First-principles data

Formula & Space group & Case & lab value & Theory & Remark & Result \\
\hline
trigonal Ga$_{3}$MoTe$_{5}$ & P312 & - & - & r2SCAN+rVV10 & - & ρ$_{calc}$ 5.86 g/cm3; energy above the convex hull of competing phases 14 meV per atom; E$_{coh}$ per atom 3.43 eV/atom \\
In2GaN3 & Cm & - & - & r²SCAN & - & donor level depth E$_{C}$ − E$_{D}$ (hydrogenic model) 6.2 meV; effective donor Bohr radius a$_{D}$ 91.3 Å; total (electronic + ionic) dielectric constant ε$_{0}$ for screening of a point charge 12.7 \\
OsHfBa2O6 & Fm-3m, #225 & V_O^{0}, O-rich & - & GGA-PBEsol & - & formation enthalpy 5.29 eV \\
tetragonal Mg$_{29}$In$_{2}$Te$_{32}$ & P$\bar{4}$2m & - & - & r2SCAN+rVV10 & - & shear modulus 13 GPa; Young's modulus 34 GPa \\
cubic NiZn$_{3}$ & Pm$\bar{3}$m & - & - & r²SCAN & - & incompressibility 135 GPa \\
tetragonal MgCdZn$_{2}$Se$_{4}$ & I$\bar{4}$2m & - & - & r2SCAN+rVV10 & - & atomic volume 24.7 Å³/atom \\
Hg2ZnTe3 & Cc & - & - & the study of doping limits (r2SCAN+rVV10, against HSE06's band edges) & - & n-type pinning energy below the CBM -0.21 eV; p-type pinning level E$_{pin}$ − E$_{VBM}$ -0.48 eV \\
cubic La$_{3}$AsTe$_{3}$ & I4$_{1}$32 & - & - & r2SCAN+rVV10 & - & incompressibility 39 GPa \\
BaAlTaO5 & Cmce & interstitial H & - & r²SCAN & may include the filling of a band & H binding energy (one added atom) -1.35 eV \\
trigonal P$_{2}$O$_{5}$ & P321 & (0001) surface & - & r²SCAN & - & IP 9.10 eV \\
trigonal Co$_{12}$Ni$_{12}$IrAu$_{8}$ & P$\bar{3}$ & (0001) surface & - & r²SCAN & on the IrAu2 side of (0001), next to Ir & CH$_{4}$ dissociated-state energy with the fragments next to each other (r2SCAN meta-GGA) -0.09 eV \\
Ca3Mg2RuO3 & P4/nmm & - & - & r2SCAN+rVV10 & - & atomic volume 15.8 Å³/atom \\
rhombohedral KSnP & R3m & - & - & an optimally tuned hybrid with spin-orbit coupling & - & theoretical bandgap energy 1.73 eV \\
rhombohedral Ba$_{3}$Pt$_{2}$ & R$\bar{3}$ & - & - & r2SCAN+rVV10 & - & E$_{form}$ -0.74 eV/atom \\
h-BN & - & - & formation enthalpy = -254.4 kJ/mol (hexagonal, 298 K) & r2SCAN+D4 & - & E$_{form}$ -1.40 eV/atom \\
cubic NbNi$_{6}$Si & Pm$\bar{3}$m & - & - & GGA-PBEsol & - & incompressibility 234 GPa \\